Calculated properties

## rocksalt PbTe in Fm3̄m, cubic, (001) in-plane biaxial strain of -1%
GGA-PBEsol results
D_calc: 8.475 g/cc
mean NN distance: 3.190 angstrom
shortest Te–neighbor distance in the first coordination shell: 3.190 angstrom
largest Te–ligand distance in the first coordination shell: 3.224 angstrom
lattice strain perpendicular to the (001) planes: 0.071 %
measured: unstrained PbTe (Fm-3m): density = 8.16 g/cm³ (given as specific gravity)